Simulation summary

compound	system	theory	remark	result
Si(110) with an overlayer of SiO$_2$	O atom (bonded to 2 Si at 1.56 to 1.83 Å with an angle of 173°; 3.6 Å from the defect's centre; 3.5 Å into the amorphous SiO2 from the interface) at an O dangling bond (backed by one Si) (charge -1; 5.8 Å into the amorphous SiO2 from the interface) in a stack	r2SCAN ΔSCF on HSE06 geometries	atoms' shifts narrowly missed their lab check; one small model of the interface; atoms move off their sites	core-level O 1s binding-energy shift (relative to the mean line inside the amorphous SiO2 without the defect) -2.55 eV
nitrided GeO$_2$ on (001) germanium	O atom (bonded to 2 Ge at 1.76 to 1.79 Å with an angle of 126°; 0.3 Å into the Ge from the interface) in a stack	PBEsol ΔSCF on HSE06 geometries	atoms' shifts narrowly missed their lab check; one small model of the interface; includes this model's interface dipole	core-level O 1s binding-energy shift (relative to the mean line inside the amorphous GeO2) -0.64 eV; initial-state part of the O 1s shift (relative to the mean line inside the amorphous GeO2) 0.08 eV; final-state (screening) part of the O 1s shift (relative to the mean line inside the amorphous GeO2) -0.72 eV
amorphous InGaZnO4 (cooled at 270 K/ps)	O atom (neighbours Ga at 1.87 Å (which has 4 O), Ga at 1.88 Å (4 O), In at 2.13 Å (4 O)), defect-free, quenched sample 1	HSE06 ΔSCF on r2SCAN geometries	not checked against measurements; a learned potential made the glass	core-level O 1s binding-energy shift (relative to its element's mean in the defect-free film) 0.83 eV
amorphous multicomponent oxide with In, Ga and Zn cations in a mole ratio of 4:2:3	O atom (neighbours Ga at 1.84 Å (which has 4 O), Ga at 1.86 Å (4 O), Ga at 1.94 Å (5 O)), quenched sample no. 4, free of defects	r2SCAN ΔSCF	not checked against measurements; a learned potential made the glass	core-level O 1s binding-energy shift (relative to its element's mean in the defect-free film) 0.66 eV